DFT results

* ZrAgAuIn in F-43m, 197Au Mössbauer spectrum: r2SCAN meta-GGA quadrupole splitting (Au) 0.00 mm/s
* Pd6AuTe in Fm-3m, 197Au Mössbauer spectrum: r2SCAN meta-GGA quadrupole splitting (Au) 0.00 mm/s
* cubic YPd4Au in F-43m, No. 216, 197Au Mössbauer resonance: r2SCAN meta-GGA quadrupole splitting (Au) 0.00 mm/s
* LuAuSn in F-43m, 197Au Mössbauer spectrum: r2SCAN meta-GGA quadrupole splitting (Au) 0.00 mm/s
* cubic LaPd4Au in F-43m, No. 216, 197Au Mössbauer resonance: r2SCAN meta-GGA quadrupole splitting (Au) 0.00 mm/s
* cubic ErAuPb in F-43m, No. 216, 197Au Mössbauer resonance: r2SCAN meta-GGA quadrupole splitting (Au) 0.00 mm/s
* cubic Zr6AuBi in Pm-3, No. 200, 197Au Mössbauer resonance: r2SCAN meta-GGA quadrupole splitting (Au) 0.00 mm/s
* cubic MnPdAuAl in F-43m, No. 216, 197Au Mössbauer resonance: r2SCAN meta-GGA quadrupole splitting (Au) 0.00 mm/s
* cubic ScMgAuIn in F-43m, No. 216, 197Au Mössbauer resonance: r2SCAN meta-GGA quadrupole splitting (Au) 0.00 mm/s
* cubic ScMgCuAu in F-43m, No. 216, 197Au Mössbauer resonance: r2SCAN meta-GGA quadrupole splitting (Au) 0.00 mm/s
* Heusler TmAu2In in Fm-3m, No. 225, 197Au Mössbauer resonance: r2SCAN meta-GGA quadrupole splitting (Au) 0.00 mm/s
* ScNiAuZn in F-43m, 197Au Mössbauer spectrum: r2SCAN meta-GGA quadrupole splitting (Au) 0.00 mm/s
* cubic AuSb in Fm-3m, No. 225, 197Au Mössbauer resonance: r2SCAN meta-GGA quadrupole splitting (Au) 0.00 mm/s
* cubic HfAgAuZn in F-43m, No. 216, 197Au Mössbauer resonance: r2SCAN meta-GGA quadrupole splitting (Au) 0.00 mm/s
* ScMg2Au in F-43m, 197Au Mössbauer spectrum: r2SCAN meta-GGA quadrupole splitting (Au) 0.00 mm/s
* cubic Sr3AuN in Pm-3m, No. 221, 197Au Mössbauer resonance: r2SCAN+rVV10 quadrupole splitting (Au) 0.00 mm/s